Task: estimate the r2SCAN ΔSCF on r2SCAN+rVV10 geometries result for a surface Zr atom (bonded to 7 O and H, and to Si of the adsorbate; 1.2 Å below the adsorbate-free surface's top heavy atom) beside reacted SiH2I2 (split into SiH2 (on O and Zr), I (on Zr) and I (with no bond to the surface)) on hydroxylated monoclinic ZrO2(-111) surface (4.5 bridging OH/nm²) (at a coverage of 0.75/nm²) (remark: its lab check passed, but had no case like this; its calibration, in a metal, may not carry over; other products may be lower; less sure, as electrons probably drifted into a level that the hole pulls down; less sure for a transition metal in a compound).
Answer: Zr 3d5/2 binding energy (referenced to the vacuum level of the adsorbate-free surface, calibrated to one measured line) 186.37 eV

Task: estimate the r2SCAN ΔSCF on r2SCAN+rVV10 geometries result for a Zr atom (in C8H26N4Zr; bonded to 4 N, and to 2 O of the surface) of reacted Zr(NMe2)4 (turned into C8H26N4Zr (with H2 from the slab, on O)) on α-cristobalite SiO2(101) surface with 4.9 single silanol groups per nm² (at a coverage of 0.61/nm²) (remark: its lab check passed, but had no case like this; its calibration, in a metal, may not carry over; other products may be lower; less sure for a transition metal in a compound).
Answer: Zr 3d5/2 binding energy (referenced to the vacuum level of the adsorbate-free surface, calibrated to one measured line) 186.94 eV